Calculated properties

An O atom (bonded to 3 In and 2 Zn; to 2 In and 2 Zn without the defect; 3.41 Å from the defect) at an O vacancy holding one H (charge +1; as H on metal; the missing O was bonded to 4 In; nearest metals In at 2.1 Å, In at 2.2 Å, In at 2.2 Å, In at 2.4 Å and Zn at 3.5 Å) in a-In-Zn-O (cation ratio In:Zn = 1:1) was studied in r²SCAN (remark: such values missed their lab check; a learned potential made the glass), where its quadrupole coupling C_Q of ¹⁷O equals -2.20 MHz and its field-gradient asymmetry η equals 0.74.
Within LAK on r2SCAN geometries, an O atom (bonded to 1 In and 2 Ga at 1.82 to 2.10 Å) in amorphous phase of In-Ga-Zn-O with 2:3:1 cation stoichiometry (quenched structure 2, no defects) (remark: such values missed their lab check; a learned potential made the glass) is found to have a quadrupole coupling C_Q of ¹⁷O of 4.68 MHz.
An O atom (bonded to 1 Ga and 2 Zn; 2.68 Å from the defect) at an O vacancy holding one H (charge -1; as H on metal; the missing O was bonded to 1 Ga and 2 Zn; nearest metals Zn at 1.3 Å, Zn at 1.6 Å, Ga at 1.7 Å, In at 3.1 Å and Zn at 3.5 Å) in reduced-density amorphous InGaZnO₄ (ρ = 5.24 g cm⁻³) was studied in r²SCAN (remark: such values missed their lab check; a learned potential made the glass; metals trap two of the electrons, and in HSE06 such forms are almost never as stable as charge +1), where its quadrupole coupling C_Q of ¹⁷O equals 5.41 MHz and its field-gradient asymmetry η equals 0.62.
Within r²SCAN, an O atom (bonded to 3 In and 1 Zn; 3.78 Å from the defect) at interstitial H (charge +1; as a hydroxyl; nearest metals Ga at 2.4 Å, In at 2.5 Å, Zn at 2.6 Å, In at 2.6 Å and Zn at 3.0 Å) in amorphous phase of In-Ga-Zn-O with 2:1:1 cation stoichiometry (remark: such values missed their lab check; a learned potential made the glass) is found to have a quadrupole coupling C_Q of ¹⁷O of 2.27 MHz and a field-gradient asymmetry η of 0.77.
Within HSE06 on r2SCAN geometries, an O atom (bonded to 1 In and 2 Ga; 3.59 Å from the defect) at an O vacancy (charge +2; the missing O was bonded to 3 Ga; nearest metals Ga at 1.8 Å, Ga at 2.1 Å, Ga at 2.3 Å, In at 2.8 Å and Ga at 3.3 Å) in amorphous In-Ga-Zn oxide (In:Ga:Zn = 1:4:1) (remark: such values missed their lab check; a learned potential made the glass; includes a lasting rearrangement of the glass) is found to have a quadrupole coupling C_Q of ¹⁷O of 5.53 MHz.
Within HSE06 on r2SCAN geometries, an O atom (bonded to 1 In and 2 Ga; 3.01 Å from the defect) at an O vacancy (charge 0; the missing O was bonded to 1 In, 1 Ga and 1 Zn; nearest metals Ga at 1.6 Å, Zn at 1.7 Å, In at 2.3 Å, In at 3.0 Å and Zn at 3.1 Å) in amorphous phase of In-Ga-Zn-O with 4:2:3 cation stoichiometry (remark: such values missed their lab check; a learned potential made the glass) is found to have a quadrupole coupling C_Q of ¹⁷O of 5.49 MHz.
An O atom (bonded to 3 In; 3.71 Å from the defect) at interstitial H (charge -1; as a hydroxyl; nearest metals In at 2.6 Å, In at 2.7 Å, In at 3.0 Å, In at 3.2 Å and In at 3.2 Å) in In₂O₃ in the amorphous phase was studied in HSE06 on r2SCAN geometries (remark: such values missed their lab check; a learned potential made the glass; it may ionize in a larger cell; metals trap two of the electrons, and in HSE06 such forms are almost never as stable as charge +1; includes a lasting rearrangement of the glass), where its quadrupole coupling C_Q of ¹⁷O equals 4.90 MHz.
Within LAK on r2SCAN geometries, an O atom (bonded to 2 In, 1 Ga and 1 Zn; 3.20 Å from the defect) at an O vacancy holding one H (charge -1; as H on metal; the missing O was bonded to 2 In and 2 Zn; nearest metals In at 1.7 Å, Zn at 1.9 Å, Zn at 2.0 Å, Zn at 2.6 Å and Zn at 3.3 Å) in amorphous phase of In-Ga-Zn-O with 1:1:2 cation stoichiometry (remark: such values missed their lab check; a learned potential made the glass; it may ionize in a larger cell; metals trap two of the electrons, and in HSE06 such forms are almost never as stable as charge +1; includes a lasting rearrangement of the glass) is found to have a quadrupole coupling C_Q of ¹⁷O of 2.09 MHz.
Within HSE06 on r2SCAN geometries, an O atom (bonded to 3 In and 1 Zn; 2.88 Å from the defect) at an O vacancy holding two H (charge 0; as two H on metals; the missing O was bonded to 3 In and 1 Zn; nearest metals In at 2.1 Å, In at 2.1 Å, In at 2.1 Å, In at 3.3 Å and In at 3.8 Å) in amorphous phase of In-Ga-Zn-O with 4:1:1 cation stoichiometry (remark: such values missed their lab check; a learned potential made the glass; includes a lasting rearrangement of the glass) is found to have a quadrupole coupling C_Q of ¹⁷O of 5.09 MHz.
An O atom (bonded to 2 In and 1 Ga; 3.76 Å from the defect) at an O vacancy (charge +2; the missing O was bonded to 3 In; nearest metals In at 2.3 Å, In at 2.5 Å, In at 2.6 Å, In at 2.6 Å and Ga at 3.5 Å) in a-In-Ga-O (cation ratio In:Ga = 3:1) was studied in r²SCAN (remark: such values missed their lab check; a learned potential made the glass), where its quadrupole coupling C_Q of ¹⁷O equals -3.65 MHz and its field-gradient asymmetry η equals 0.50.
An O atom (bonded to 2 In and 2 Zn at 1.92 to 2.19 Å) in amorphous phase of In-Ga-Zn-O with 3:1:2 cation stoichiometry (quenched structure 5, no defects) was studied in LAK on r2SCAN geometries (remark: such values missed their lab check; a learned potential made the glass), where its quadrupole coupling C_Q of ¹⁷O equals -2.56 MHz.
An O atom (bonded to 3 In and 1 Zn; 3.31 Å from the defect) at interstitial H (charge -1; as a hydroxyl; nearest metals Zn at 2.2 Å, In at 2.6 Å, Zn at 2.9 Å, In at 3.1 Å and In at 3.1 Å) in a-In-Zn-O (cation ratio In:Zn = 2:1) was studied in r²SCAN (remark: such values missed their lab check; a learned potential made the glass; the structure isn't a minimum in HSE06; it may ionize in a larger cell; metals trap two of the electrons, and in HSE06 such forms are almost never as stable as charge +1; includes a lasting rearrangement of the glass), where its quadrupole coupling C_Q of ¹⁷O equals 3.14 MHz and its field-gradient asymmetry η equals 0.23.
Within LAK on r2SCAN geometries, an O atom (bonded to 4 In; to 3 In without the defect; 3.86 Å from the defect) at an O vacancy holding two H (charge +2; as one H on metal and a hydroxyl; the missing O was bonded to 2 In and 1 Zn; nearest metals In at 2.0 Å, In at 2.1 Å, Zn at 2.3 Å, In at 3.2 Å and Zn at 3.3 Å) in amorphous In-Ga-Zn oxide (In:Ga:Zn = 5:1:3) (remark: such values missed their lab check; a learned potential made the glass) is found to have a quadrupole coupling C_Q of ¹⁷O of 1.84 MHz.
Within r²SCAN, an O atom (bonded to 1 In and 2 Ga at 1.87 to 2.16 Å) in a-In-Ga-O (cation ratio In:Ga = 1:2) (quenched structure 1, no defects) (remark: such values missed their lab check; a learned potential made the glass) is found to have a quadrupole coupling C_Q of ¹⁷O of 2.90 MHz and a field-gradient asymmetry η of 0.50.
Within LAK on r2SCAN geometries, an O atom (bonded to 1 In, 2 Ga and 1 Zn; 2.46 Å from the defect) at an O vacancy holding one H (charge +1; as H on metal; the missing O was bonded to 2 In, 1 Ga and 1 Zn; nearest metals In at 1.8 Å, Zn at 2.2 Å, Ga at 2.2 Å, In at 2.5 Å and Zn at 3.4 Å) in amorphous phase of In-Ga-Zn-O with 1:3:6 cation stoichiometry (remark: such values missed their lab check; a learned potential made the glass; includes a lasting rearrangement of the glass; the sign means little, as η is near 1) is found to have a quadrupole coupling C_Q of ¹⁷O of 2.55 MHz.
An O atom (bonded to 1 In and 2 Zn; 3.10 Å from the defect) at an O vacancy (charge 0; the missing O was bonded to 2 Ga and 1 Zn; nearest metals Zn at 1.6 Å, Ga at 1.6 Å, Ga at 1.6 Å, Ga at 3.1 Å and Ga at 3.3 Å) in amorphous In-Ga-Zn oxide (In:Ga:Zn = 1:2:1) was studied in HSE06 on r2SCAN geometries (remark: such values missed their lab check; a learned potential made the glass), where its quadrupole coupling C_Q of ¹⁷O equals 5.92 MHz.
An O atom (bonded to 2 In and 2 Ga at 1.83 to 2.17 Å) in a-In-Ga-O (cation ratio In:Ga = 1:1) (quenched structure 2, no defects) was studied in r2SCAN with semicore states (remark: such values missed their lab check; a learned potential made the glass), where its quadrupole coupling C_Q of ¹⁷O equals 2.30 MHz.
Within r²SCAN, an O atom (of a hydroxyl; neighbours Ga at 1.83 Å (which has 4 O), Zn at 2.19 Å (3 O); H at 0.979 Å; 0.98 Å from the defect) at interstitial H (charge -1; as a hydroxyl; nearest metals Ga at 2.3 Å, Zn at 2.5 Å, Ga at 2.8 Å, Zn at 2.8 Å and Ga at 2.9 Å) in amorphous phase of In-Ga-Zn-O with 1:3:2 cation stoichiometry (remark: such values missed their lab check; a learned potential made the glass; metals trap two of the electrons, and in HSE06 such forms are almost never as stable as charge +1) is found to have a quadrupole coupling C_Q of ¹⁷O of -5.88 MHz and a field-gradient asymmetry η of 0.79.
Within HSE06 on r2SCAN geometries, an O atom (bonded to 3 In; 3.15 Å from the defect) at an O vacancy holding two H (charge +2; as one H on metal and a hydroxyl; the missing O was bonded to 4 In; nearest metals In at 2.1 Å, In at 2.2 Å, In at 2.3 Å, In at 2.3 Å and In at 3.4 Å) in amorphous phase of In-Ga-Zn-O with 10:1:1 cation stoichiometry (remark: such values missed their lab check; a learned potential made the glass) is found to have a quadrupole coupling C_Q of ¹⁷O of 3.99 MHz.
Within r²SCAN, an O atom (of a hydroxyl; neighbours Ga at 1.97 Å (which has 4 O), In at 2.32 Å (4 O), In at 2.41 Å (6 O); H at 1.006 Å; 1.01 Å from the defect) at interstitial H (charge -1; as a hydroxyl; nearest metals Ga at 2.4 Å, In at 2.4 Å, Ga at 2.4 Å, In at 2.7 Å and Ga at 2.7 Å) in amorphous In-Ga oxide (In:Ga = 2:1) (remark: such values missed their lab check; a learned potential made the glass; the structure isn't a minimum in HSE06; metals trap two of the electrons, and in HSE06 such forms are almost never as stable as charge +1) is found to have a quadrupole coupling C_Q of ¹⁷O of -3.75 MHz and a field-gradient asymmetry η of 0.72.
An O atom (bonded to 3 Ga at 1.88 to 1.90 Å) in Ga₂O₃ in the amorphous phase (quenched structure 4, no defects) was studied in r2SCAN with semicore states (remark: such values missed their lab check; a learned potential made the glass), where its quadrupole coupling C_Q of ¹⁷O equals 5.85 MHz.
Within r²SCAN, an O atom (bonded to 2 In and 2 Zn; 3.80 Å from the defect) at an O vacancy holding one H (charge +1; as H on metal; the missing O was bonded to 3 In and 1 Zn; nearest metals In at 2.0 Å, Zn at 2.5 Å, In at 2.6 Å, In at 2.8 Å and In at 3.0 Å) in a-In-Zn-O (cation ratio In:Zn = 5:1) (remark: such values missed their lab check; a learned potential made the glass) is found to have a quadrupole coupling C_Q of ¹⁷O of -3.04 MHz and a field-gradient asymmetry η of 0.71.